First-principles data

4H-SiC (P6₃mc, hexagonal), arsenic substitutional on silicon complexed with a vanadium substitutional on silicon, Si_h–Si_k site pair, M(q = +2) = 0 μ_B, M(q = +1) = 1 μ_B | DD-r2SCAN (remark: the pair isn't bound at some charges; such barriers missed their lab check, and real ones can be far lower) | classical thermal barrier for hole capture from the 1D configuration-coordinate model, starting charge state +1: 0.10 eV | Marcus activation energy for hole capture by the defect in charge state +1: 0.09 eV
rutile TiO2 (P42/mnm), Pd on Ti's site, net spin 2 μB at charge +2 and 1 μB at charge +1 | DD-r2SCAN (remark: the same atoms are lower as another defect; depends on the cell's size; from an extrapolated curve; such barriers missed their lab check, and real ones can be far lower) | ΔE_b for electron capture, q = +2 (classical, from potential energy curves along the configuration coordinate): 1.32 eV | Marcus barrier for conduction-band electron capture by the +2 charge state: 1.10 eV
wurtzite GaN (P63mc), Cd on Ga's site next to a vacancy of Ga, net spin 2 μB at charge -2 and 1 μB at charge -3 | HISS (remark: the pair isn't bound at some charges; such barriers missed their lab check, and real ones can be far lower) | ΔE_b for electron capture, q = -2 (classical, from potential energy curves along the configuration coordinate): 0.19 eV | Marcus barrier for conduction-band electron capture by the -2 charge state: 0.22 eV | Marcus activation energy for hole capture by the defect in charge state -3: 1.19 eV
rhombohedral perovskite LaAlO₃, copper substitutional on aluminum (CuAl), total magnetization (μB): 0 for q = +2, 1 for q = +1 | hybrid DFT (HSE06) (remark: the spin is unsure; a lower electronic state was found; such barriers missed their lab check, and real ones can be far lower) | classical thermal barrier for hole capture from the 1D configuration-coordinate model, starting charge state +1: 0.13 eV | Marcus activation energy for hole capture by the defect in charge state +1: 0.13 eV
baddeleyite-type HfO₂, silicon substitutional on hafnium complexed with an oxygen monovacancy (SiHf–VO), O site with Hf coordination number 3 and average bond distance 2.08 Å, supercell moment 1 μB for charge +1, 0 μB for charge 0, metastable atomic arrangement for charge 0 | DFT (r2SCAN) (remark: one charge is never the lowest (negative U); such barriers missed their lab check, and real ones can be far lower) | ΔE_b for electron capture, q = +1 (classical, from potential energy curves along the configuration coordinate): 0.02 eV | Marcus barrier for conduction-band electron capture by the +1 charge state: 0.06 eV
HfZrO₄ (Pc, monoclinic), interstitial oxygen (Oᵢ), spin magnetic moments of 0 and 1 μB in charge states +2 and +1, respectively, metastable in charge state +2 | DD-r2SCAN (remark: one charge is never the lowest (negative U); one vibration describes it poorly; the host also self-traps holes; such barriers missed their lab check, and real ones can be far lower) | classical thermal barrier for hole capture from the 1D configuration-coordinate model, starting charge state +1: 0.43 eV
monoclinic Ga₂O₃, sodium substitutional on gallium (NaGa), Ga site with 6 O ligands, mean bond length 2.00 Å, net spin moment 1 μB when the charge is +1 and 0 μB when it is 0 | hybrid DFT (HSE06) (remark: the carrier changes its orbital on the way; such barriers missed their lab check, and real ones can be far lower) | ΔE_b for electron capture, q = +1 (classical, from potential energy curves along the configuration coordinate): 0.72 eV | Marcus barrier for conduction-band electron capture by the +1 charge state: 0.98 eV
bixbyite In2O3 (Ia-3), interstitial N, net spin 2 μB at charge +1 and 1 μB at charge 0 | hybrid DFT (HSE06) (remark: the host also self-traps holes; such barriers missed their lab check, and real ones can be far lower) | classical thermal barrier for hole capture from the 1D configuration-coordinate model, starting charge state 0: 0.36 eV
InGaZnO₄ (P2/m, monoclinic), hafnium substitutional on indium complexed with a tungsten substitutional on indium (HfIn–WIn), ordered cation arrangement, In site with 6 O at 2.19 Å average plus In site with 6 O at 2.19 Å average, magnetization 1 μB in charge state +3, 2 μB in charge state +2, metastable geometry in charge state +2 | DFT (r2SCAN) (remark: the pair isn't bound at some charges; from an extrapolated curve; such barriers missed their lab check, and real ones can be far lower) | ΔE_b for electron capture, q = +3 (classical, from potential energy curves along the configuration coordinate): 0.16 eV | Marcus barrier for conduction-band electron capture by the +3 charge state: 0.14 eV | Marcus activation energy for hole capture by the defect in charge state +2: 0.21 eV
B1 MgO, chromium substitutional on magnesium (CrMg), total magnetization (μB): 3 for q = +1, 4 for q = 0 | DFT (r2SCAN) (remark: from an extrapolated curve; such barriers missed their lab check, and real ones can be far lower) | ΔE_b for electron capture, q = +1 (classical, from potential energy curves along the configuration coordinate): 0.00 eV
diamond cubic Si (Fd-3m), C on Si's site next to S on Si's site, net spin 1 μB at charge +1 and 0 μB at charge 0 | DD-r2SCAN (remark: such barriers missed their lab check, and real ones can be far lower) | ΔE_b for electron capture, q = +1 (classical, from potential energy curves along the configuration coordinate): 1.26 eV | Marcus barrier for conduction-band electron capture by the +1 charge state: 0.87 eV | Marcus activation energy for hole capture by the defect in charge state 0: 0.23 eV
wurtzite AlN (P63mc), K on Al's site, net spin 0 μB at charge 0 and 1 μB at charge -1 | HISS (remark: the spin is unsure; may be a broken-symmetry spin state; from an extrapolated curve; such barriers missed their lab check, and real ones can be far lower) | classical thermal barrier for hole capture from the 1D configuration-coordinate model, starting charge state -1: 0.41 eV